Crystal; Case; Theory; Remark; Through-thickness electric field in the film (positive along P, negative against it) [MV/cm]
shorted metal-ferroelectric-metal structure of Pca2_1 Hf0.5Zr0.5O2(001) with W(110) as top and bottom electrodes; 8 cation planes thick, ordered alloy, bcc W strained to fit the film, abrupt single-domain model, polarization counted from cubic fluorite, with 1/2 F added for each outermost cation at its top interface, polarized away from the top interface; r2SCAN+rVV10; not checked against measurements; 2.5
a shorted capacitor of polar (Pca21) Hf0.5Zr0.5O2 (001) between Mo(110) electrodes; 8 cation planes thick, ordered alloy, bcc Mo strained to fit the film, abrupt single-domain model, polarization counted from cubic fluorite, with 1/6 O removed for each outermost cation at its top interface, polarized toward the top interface; RPBE on r2SCAN+rVV10 geometries; not checked against measurements; -0.7
a shorted capacitor of wurtzite AlN (0001) between Ru(0001) electrodes; 8 cation planes thick, hcp Ru strained to fit the film, abrupt single-domain model; PBEsol in Quantum ESPRESSO on r2SCAN+rVV10 geometries; "not checked against measurements; sensitive to the k-mesh"; 1.1
shorted metal-ferroelectric-metal structure of Pca2_1 Hf0.5Zr0.5O2(111) with Ru(0001) as top and bottom electrodes; 6 cation planes thick, ordered alloy, hcp Ru strained to fit the film, abrupt single-domain model, polarization counted from cubic fluorite, with Nb in place of all the outermost cations and 1/2 O added for each outermost cation at its top interface, polarized away from the top interface; LDA on r2SCAN+rVV10 geometries; not checked against measurements; 3.4
polar tetragonal (P4mm) KNbO3(001) slab between the (001) faces of two short-circuited gold electrodes; 17 cation planes thick, ending in NbO2, fcc Au strained to fit the film, abrupt single-domain model; LDA on r2SCAN+rVV10 geometries; "not checked against measurements; sensitive to the k-mesh; carriers spilled into the film in r2SCAN+rVV10, so barriers and fields reflect a pinned band edge, not the interface"; -0.1
NiSi2/Al0.75Y0.25N/NiSi2 stack in short circuit ((0001)-oriented wurtzite film, Si-terminated (111) electrodes); 8 cation planes thick, ordered alloy with zigzag chains of the rarer cation, fluorite-type NiSi2 strained to fit the film, abrupt single-domain model; r2SCAN+rVV10; not checked against measurements; -2.0
ferroelectric Pca2_1 Hf0.5Zr0.5O2(001) film sandwiched between C-terminated TiC(111) electrodes under short-circuit conditions; 8 cation planes thick, ordered alloy, rock-salt TiC strained to fit the film, single domain, polarization counted from cubic fluorite; r2SCAN+rVV10; "not checked against measurements; an electrode reconstructed; an interface reacted"; 1.2
polar tetragonal (P4mm) PbTiO3(001) slab between the (001) faces of two short-circuited rhodium electrodes; 17 cation planes thick, ending in PbO, fcc Rh strained to fit the film, abrupt single-domain model; r2SCAN+rVV10; not checked against measurements; -0.7
shorted capacitor of wurtzite Al0.67Sc0.33N (0001) on Pt(111) and under Ti-ended TiN(111); 8 cation planes thick, ordered alloy with zigzag chains of the rarer cation, fcc Pt and rock-salt TiN strained to fit the film, abrupt single-domain model, polarized away from the top interface; r2SCAN+rVV10; "not checked against measurements; the top electrode is strained by up to 5.6%"; 8.8
polar tetragonal (P4mm) PbTiO3(001) slab between the (001) faces of two short-circuited platinum electrodes; 17 cation planes thick, ending in TiO2, fcc Pt strained to fit the film, abrupt single-domain model, with Hf in place of all the outermost cations at its top interface, polarized away from the top interface; PBEsol on r2SCAN+rVV10 geometries; not checked against measurements; -0.3
TiN/Al0.67Sc0.33N/TiN stack in short circuit ((0001)-oriented wurtzite film, Ti-terminated (111) electrodes); 8 cation planes thick, ordered alloy with zigzag chains of the rarer cation, rock-salt TiN strained to fit the film, abrupt single-domain model, with 2/3 N added for each outermost cation at its top interface, polarized away from the top interface; r2SCAN+rVV10; "not checked against measurements; the electrode is strained by up to 5.6%; an electrode reconstructed"; -0.9
polar tetragonal (P4mm) PbTiO3(001) slab between the (001) faces of two short-circuited vanadium electrodes; 16 cation planes thick, ending in TiO2 below and PbO above, bcc V strained to fit the film, abrupt single-domain model, polarized toward the top interface; RPBE on r2SCAN+rVV10 geometries; "not checked against measurements; the electrode is strained by up to 7.9%; carriers spilled into the film in r2SCAN+rVV10, so barriers and fields reflect a pinned band edge, not the interface"; 0.3
short-circuited capacitor of orthorhombic Pca2_1 Hf0.5Zr0.5O2(001) with NbN(001) electrodes; 8 cation planes thick, ordered alloy, rock-salt NbN strained to fit the film, abrupt single-domain model, polarization counted from cubic fluorite; TASK on r2SCAN+rVV10 geometries; "not checked against measurements; the electrode is strained by up to 6.6%; the film became distorted at an interface"; -4.9
ferroelectric orthorhombic (Pca2_1) HfO2(111) sandwiched between short-circuited Ir(111) electrodes; 6 cation planes thick, fcc Ir strained to fit the film, abrupt single-domain model, polarization counted from cubic fluorite; PBEsol on r2SCAN+rVV10 geometries; not checked against measurements; 0.9
shorted metal-ferroelectric-metal structure of Pca2_1 ZrO2(001) with Pt(111) as top and bottom electrodes; 8 cation planes thick, fcc Pt strained to fit the film, abrupt single-domain model, polarization counted from cubic fluorite; self-consistent HSE06 on r2SCAN+rVV10 geometries; "not checked against measurements; the electrode is strained by up to 5.3%; an electrode reconstructed; a hybrid is unreliable in the metal"; 0.4
SrRuO3/t-PbTiO3 (P4mm)/SrRuO3 (001) junction with RuO2-terminated electrodes at zero bias (short circuit); 21 cation planes thick, ending in PbO, cubic perovskite SrRuO3 strained to fit the film, abrupt single-domain model; PBEsol on r2SCAN+rVV10 geometries; "not checked against measurements; carriers spilled into the film in r2SCAN+rVV10, so barriers and fields reflect a pinned band edge, not the interface"; -3.0